bare Cu(111), reaction [C4H9S]* + TiI4 → I* + [C4H9S]TiI3 at a full inhibitor layer of butanethiol (bound by BuSH → C4H9S* + ½ H2; 6.1 per nm²), less one molecule per cell,, 1.48 nm² cell, gas at 10 Pa by transition-state theory on rev-vdW-DF2//r2SCAN+rVV10 (remark: not checked against measurements; from a constrained structure, not a true saddle; the top may be a constrained point on the way into the layer; with estimated vibrations) → k_B T² d ln k/dT for the reaction from the adsorbed state at 400 °C 1.98 eV, log k (base 10, k in s⁻¹) for the surface reaction from the adsorbed state at 400 °C -1.7, lg(k_rev/s⁻¹), T = 400 °C -1.9, log10 of the reaction probability at 400 °C -14.4
a-HfO2 with an OH site density of 6.7 sites/nm², reaction O-H* + ZnEt2 → O-ZnEt* + C2H6 (ZnEt2 = diethylzinc) at a full inhibitor layer of aniline (bound by aniline + OH* → C6H6N* + H2O; 4.2 per nm²), less one molecule per cell,, 1.19 nm² cell, gas at 10 Pa by transition-state theory on r2SCAN+rVV10 (remark: not checked against measurements; one patch of a glass that a learned potential made; with estimated vibrations) → k_B T² d ln k/dT for the reaction from the adsorbed state at 250 °C 0.45 eV, log10 of the pre-exponential factor for the reaction from the adsorbed state in s⁻¹ at 250 °C 11.7, log k (base 10, k in s⁻¹) for the surface reaction from the adsorbed state at 250 °C 7.4, lg(k_rev/s⁻¹), T = 250 °C -1.5, log10 of the reaction probability at 250 °C -3.0
a-SiO2 with an OH site density of 4.1 sites/nm², reaction O-H* + AlHMe2 → O-AlHMe* + CH4 (AlHMe2 = hydridodimethylaluminium), 1.45 nm² cell, gas at 10 Pa by transition-state theory on optB88-vdW//r2SCAN+rVV10 (remark: r2SCAN+rVV10 missed its lab check on sticking probabilities; one patch of a glass that a learned potential made; the slab has a lower form) → k_B T² d ln k/dT for the reaction from the adsorbed state at 250 °C 0.27 eV, log k (base 10, k in s⁻¹) for the surface reaction from the adsorbed state at 250 °C 9.8, lg(k_rev/s⁻¹), T = 250 °C 0.8, log10 of the reaction probability at 250 °C 0.0
W(110) (clean surface), reaction [C4H9S]* + SiH2I2 → I* + [C4H9S]SiH2I* at a full inhibitor layer of butanethiol (bound by BuSH → C4H9S* + ½ H2; 6.1 per nm²), less one molecule per cell,, 1.48 nm² cell, gas at 10 Pa by transition-state theory on optB88-vdW//r2SCAN+rVV10 (remark: not checked against measurements; from a constrained structure, not a true saddle; the reference layer relaxed to a lower form; the top may be a constrained point on the way into the layer; with estimated vibrations) → k_B T² d ln k/dT for the reaction from the adsorbed state at 400 °C 0.28 eV, log k (base 10, k in s⁻¹) for the surface reaction from the adsorbed state at 400 °C 11.1, log10 of the reaction probability at 400 °C -2.7
bare TiN(100), reaction Ru(EtCp)(NC4H4) → C11H12NRu* + H* (by C-H scission, on the surface's metal atoms; Ru(EtCp)(NC4H4) = (ethylcyclopentadienyl)(pyrrolyl)ruthenium) at a full inhibitor layer of bis(dimethylamino)dimethylsilane (bound by SiMe2(NMe2)2 → SiC4H12N* + C2H6N*; 1.1 per nm²), 1.78 nm² cell, gas at 10 Pa by transition-state theory on rev-vdW-DF2//r2SCAN+rVV10 (remark: not checked against measurements; an unconfirmed saddle; its electronic state is in doubt; with estimated vibrations) → k_B T² d ln k/dT for the reaction from the adsorbed state at 250 °C 1.68 eV, log k (base 10, k in s⁻¹) for the surface reaction from the adsorbed state at 250 °C -3.1
Ru(0001) (clean surface), reaction Ru(tmm)(CO)3 → Ru(tmm)(CO)2* + CO* (Ru(tmm)(CO)3 = tricarbonyl(trimethylenemethane)ruthenium) at a full inhibitor layer of CF3C2H4SH (bound by CF3C2H4SH → C3H4SF3* + ½ H2; 5.7 per nm²), 1.57 nm² cell, gas at 10 Pa by transition-state theory on rev-vdW-DF2//r2SCAN+rVV10 (remark: not checked against measurements; from a constrained structure, not a true saddle; the inhibitors move aside, over an unknown barrier; with estimated vibrations) → k_B T² d ln k/dT for the reaction from the adsorbed state at 250 °C 6.04 eV, log k (base 10, k in s⁻¹) for the surface reaction from the adsorbed state at 250 °C -45.7, log10 of the reaction probability at 250 °C -62.2